compound	space group	system	theory	remark	result	observed
MoSe2 (molybdenum(IV) selenide)	-	ultrathin sheet, both in-plane lattice constants changed by -1%	PBE	-	lowest ω_opt(Γ) (< 0 if imaginary) 163.4 cm-1	-
Cd2Sb2O7 (cadmium pyroantimonate)	No. 227	[001] axis strained uniaxially by +2%	PBE+D3	-	computed smallest valence-to-conduction band gap at the same k-point 0.461 eV	-
Li2TaNbO6	C2	-	SevenNet-0 (machine-learned potential)	without LO-TO splitting	highest optical phonon frequency at Γ 732 cm-1	-
Ga5AlN4P2	P3m1	-	PBE+D4	-	N(E) within ~0.4 eV of EF 0.066 states/eV per atom	-
Sn3Si5	No. 215	[111] axis strained uniaxially by +1.2%	PBEsol	-	lowest ω_opt(Γ) (< 0 if imaginary) 65.57 cm-1	-
normal spinel dimagnesium titanate	No. 227	-	PBEsol	-	formation energy per atom -2.95 eV atom⁻¹	formation enthalpy -2164 kJ/mol (298 K)
B20 cobalt monogermanide	No. 198	under 20 GPa pressure	RPBE	without LO-TO splitting	highest optical phonon frequency at Γ 327 cm-1	-
AuIn2	No. 164	-	AM05	-	formation energy per atom -0.11 eV atom⁻¹	AuIn2 (Fm-3m): formation enthalpy -18 kcal/mol, or -0.26 eV/atom (298.15 K)
AgCuSn2	P3m1	-	r2SCAN	-	N(E) within ~0.2 eV of EF 0.415 states/eV per atom	-
LiPd2Sn	No. 225	-	PET-MAD-S 1.6 (machine-learned potential)	-	formation energy per atom -0.65 eV atom⁻¹	-
CuAlI3Br	No. 8	-	HSE03	-	computed VBM–CBM gap 1.40 eV	-
Co3Au3Sn2	R3m	-	LDA	-	V/N 16.2 Å^3/atom	-